Calculations on BiCmTe3 in R3m with r2SCAN+rVV10 yield a nearest-neighbour Bi–Te distance of 3.04 angstrom and a closest curium–tellurium separation of 3.04 angstrom.
With r2SCAN+rVV10, we obtain for C8H24N6NiO4 in P-1 a nearest-neighbour N–H distance of 1.02 angstrom, a nearest-neighbour H–C distance of 1.09 angstrom, a nearest-neighbour N–O distance of 1.25 angstrom and a nearest-neighbour N–Ni distance of 2.07 angstrom.
Calculations on Rb2SnSe2S in P-1 with r2SCAN+rVV10 yield a nearest-neighbour Sn–Se distance of 2.46 angstrom, a nearest-neighbour Sn–S distance of 2.47 angstrom and a nearest-neighbour Rb–Se distance of 3.36 angstrom.
Calculations on In2WO6 in P2_12_12_1 with DFT-r2SCAN yield a nearest-neighbour W–O distance of 1.89 angstrom and a nearest-neighbour In–O distance of 2.07 angstrom.